Simulation summary

wurtzite AlN in #186, defect pair of a Ca-on-Al substitution and a Ti-on-Al substitution, charge +1, spin 1/2, about C1 symmetry, nucleus: Ca with 5 N at 2.16 to 2.84 Å, part of the defect, 2.21 Å from the atom with the most spin | r2SCAN on HSE06 geometries (remark: the isotropic part lacks core polarization) | isotropic ⁴³Ca hyperfine coupling a -9.25 MHz | axial ⁴³Ca hyperfine coupling b (A∥ = a + 2b) -8.75 MHz
Ru(0001) slab with an ordered (2×2) overlayer of O adatoms in threefold hcp positions (¼ monolayer), Hf atom (bonded to O and 11 C, and to O of the surface) of intact adsorbed Hf(MeCp)2Me(OMe), adsorbed at an areal density of 0.57/nm² | r2SCAN ΔSCF on r2SCAN+rVV10 geometries (remark: its lab check passed, but had no case like this; its calibration, in a metal, may not carry over; at best metastable, as a reacted form is lower; less sure for a transition metal in a compound) | core-level Hf 4f7/2 binding energy (from the Fermi level, calibrated to one measured line) 15.89 eV
monoclinic ZrO<sub>2</sub>, defect pair of a C-on-O substitution and a Ti-on-Zr substitution, charge -1, spin 1/2, on the O site with 4 Zr at a mean 2.21 Å, about C1 symmetry, nucleus: Zr with 6 O at 2.04 to 2.30 Å and 1 C at 2.35 Å, 2.35 Å from the atom with the most spin | r2SCAN on HSE06 geometries (remark: this charge is never the stable one) | net spin on the atom (in its Voronoi cell) 0.082 electrons
alpha-quartz SiO<sub>2</sub> in #154, defect pair of a F-on-O substitution and a Sn-on-Si substitution, charge 0, C1 symmetry, local vibrational mode: the only one, mainly a stretch of Si-F, in a phonon gap | PBEsol at r2SCAN's lattice (remark: its lab check passed, but had no case like this) | harmonic wavenumber 919 cm-1
a bilayer of BiTeI (Te-Bi-I from the bottom) on BiTeI (I-Bi-Te from the bottom) with its upper layer shifted 7/12 of the cell's long diagonal from AcB BaC stacking, sites lettered from the bottom, anions in capitals, AcB CbA is at 1/3 | r2SCAN+rVV10 (remark: not checked against measurements) | energy relative to AcB CbA stacking 1.06 meV per unit cell | interlayer spacing between the facing atomic planes 3.278 Å
NiCp(NO) adsorbed on Si-terminated NiSi2(111) precovered with 15.6 Ni per nm², A = 1.15 nm² | RPBE//rev-vdW-DF2 (remark: the same calculation in rev-vdW-DF2 missed its lab check on clean surfaces; it binds differently on the clean surface) | change in adsorption energy from the clean surface (positive if weaker) -0.66 eV
a free-standing (110) film of 6 cation layers cut from tetragonal (P42/nmc) HfO2, indexed on a 3.6 × 3.6 × 5.2 Å cell, with 1 NH3 taken up on each face per 26 Å² cell | r2SCAN on r2SCAN+rVV10 geometries (remark: not checked against measurements; it may have no barrier to the lower form; the bare film was held to its symmetry; only metastable) | energy change from the bare film (per NH3 taken up, negative if favorable) -1.194 eV
abstraction Ga(C<sub>2</sub>H<sub>5</sub>)<sub>3</sub>(g) + NH<sub>2</sub>(g) → Ga(CH<sub>3</sub>CH)(C<sub>2</sub>H<sub>5</sub>)<sub>2</sub>(g) + NH<sub>3</sub>(g) | ωB97X-D3(BJ) | reaction entropy at 298 K and 1 bar 8.5 J/(mol K) | zero-point contribution to the reaction enthalpy 6.5 kJ/mol
regular Hf-O bond near the interface of an orthorhombic Hf<sub>0.5</sub>Zr<sub>0.5</sub>O<sub>2</sub>(100) film on amorphous SiO<sub>2</sub>, 0.2 Å into the orthorhombic Hf0.5Zr0.5O2 from interface 1, total charge 0, reaction: among the atoms of Hf-O + HF, a step that breaks Zr-O, Hf-O, Hf-O, Hf-O, Si-O and F-H and forms Zr-O, Hf-O, Hf-O, Si-F and O-H | RPBE (remark: one path at one site in one model; a more direct path may be much lower; an end point may not be fully relaxed; the path dips below its end; not checked against measurements) | reverse barrier 1.79 eV
F diffusion along the Σ5 (210)[001] symmetric tilt grain boundary in bcc W | r2SCAN (remark: this method missed its lab check) | energy of the substitutional F above the most stable state of F there 0.00 eV | energy of the interstitial F above the most stable state of F there 0.19 eV
CH<sub>3</sub>O adsorbed on the Rh(111) surface with 1.9 preadsorbed acetylacetonate ligands per nm², 1.57 nm² cell, acac: acetylacetonate | RPBE//rev-vdW-DF2 (remark: the same calculation in rev-vdW-DF2 missed its lab check on clean surfaces) | formation energy (against CH4(g), H2O(g) and H2(g)) 1.76 eV
H-covered Si<sub>0.5</sub>Ge<sub>0.5</sub>(100)(2×1) (two H per dimer, one on each atom), recoil ejection of Ge from the surface, surface-normal outward recoil, E<sub>r</sub> = 11.21 eV, Ge with 3 Ge-Ge / 1 Ge-Si bonds to the surface, 2.66 Å below the topmost atom, lateral cell 1.22 nm², 0 K, one trajectory | r2SCAN molecular dynamics | magnetic moment within the Ge's atomic spheres (at 9.7 fs) 0.00 μB | magnetic moment within the Ge's atomic spheres (at 20.75 fs) 0.00 μB | magnetic moment within the Ge's atomic spheres (at 32.67 fs) 0.00 μB | magnetic moment within the Ge's atomic spheres (at 43.49 fs) 0.00 μB | magnetic moment within the Ge's atomic spheres (at 56.69 fs) 0.02 μB | magnetic moment within the Ge's atomic spheres (at 72.09 fs) 0.01 μB
one Ne atom on free-standing monolayer 1H-MoS2 with a vacancy of one Mo and three of its S neighbours (cut from the upper face), at the transition state for passing through | r2SCAN+rVV10 (remark: the defect has reconstructed, with an atom moved to another site) | height above the sheet's mid-plane -0.32 Å | lateral distance from the defect's centre 0.40 Å | Bader charge of Ne -0.09 e | shortest distance from the guest Ne to the sheet's Mo 2.96 Å | shortest distance from the guest Ne to the sheet's S 2.58 Å | widening of the opening (mean in-plane move of the nearest Mo atoms away from the guest) 0.11 Å
HfZrO4 in Pc, La on Hf's site next to a vacancy of O, polar orthorhombic phase, Hf and Zr in alternate (001) planes, charge -2, spin 1/2, on the O site with 2 Hf and 1 Zr at a mean 2.11 Å, about C1 symmetry, nucleus: Zr with 6 O at 2.05 to 2.38 Å, 5.06 Å from the atom with the most spin | PBEsol on HSE06 geometries | net spin on the atom (in its Voronoi cell) 0.034 electrons
(001)-oriented silicon with an otherwise bare 2×1 surface and rebonded SB step edges, reaction CH3* + H* → CH4(g) (recombinative desorption) at the two atoms of the upper terrace's last dimer (Si-CH3 and Si-H), surface supercell of 4.73 nm² | HSE06-D3(BJ)//r2SCAN+rVV10 (remark: not checked against measurements; other bonds change too; the steps were kept buckled, though a level form with spins is lower in some methods) | reaction energy (to the separated products) 1.76 eV | desorption energy of the gaseous product 0.11 eV
bare (110) surface of NiAl, ordered monolayer of the carboxylic acid C7HF5O2 (R-COOH → RCOO* + ½ H2, R = pentafluorophenyl), molecular coverage 2.89 nm⁻², 1 per periodic cell | rev-vdW-DF2 (remark: not checked against measurements) | reaction energy per molecule (from the uncoated surface and the gas, negative if favourable) -1.85 eV | reaction energy per area (from the uncoated surface and the gas, negative if favourable) -5.3 eV/nm² | work function of the uncoated surface 4.91 eV